First-principles data

crystal, space group, case, theory, remark, result
amorphous HfO2 with 6.7 OH per nm², -, "C atom (in C12H29N3Ta; bonded to 3 H and C; one of 7 alike) of the adsorbed product of the step O-H* + Ta(NtBu)(NEt2)3 → O-Ta(NtBu)(NEt2)2* + HNEt2, coverage 0.84 per nm²", r2SCAN+rVV10, "one small patch, and a learned potential made the glass; the product may have lower forms", bond length d(C-H) 1.09 Å; bond distance R(C–C) 1.53 Å; vertical offset Δz from the highest non-H atom of the pre-adsorption surface 1.4 Å
Hf1 O4 Zr1, "Pc, No. 7", "Sc_Hf, μ_tot(q = 0) = 1 μB, μ_tot(q = -1) = 0 μB", DD-r2SCAN, the same atoms are lower as another defect; the host itself traps this carrier about as well, (0/1−) charge transition level above the VBM 1.14 eV; (0/1−) charge transition level below the CBM 5.19 eV
amorphous In-Ga oxide (In:Ga = 2:1), -, "Ga atom (neighbours O at 1.82, 1.86 and 1.88 Å; H at 1.61 Å; nearest metal Ga at 3.14 Å; 1.61 Å from the defect) at an O vacancy holding one H (charge +1; as H on metal; the missing O was bonded to 2 In and 1 Ga; nearest metals Ga at 1.9 Å, In at 2.3 Å, In at 2.6 Å, In at 3.2 Å and In at 3.4 Å)", LAK ΔSCF on r2SCAN geometries, "not checked against measurements; a learned potential made the glass; without the cell's charged background, about 0.2 eV higher per unit of positive charge", gallium 2p core-level binding energy minus its mean value in the film without defects 0.30 eV
C2H4 adsorbed on germanium (100)-(2×1) terminated with one Cl per dimer atom, -, "molecular adsorption, coverage 0.78 nm⁻²", r2SCAN+rVV10, "not checked against measurements; at best metastable, as a reacted form is lower in r2SCAN+rVV10", adsorption energy (negative if bound) -0.17 eV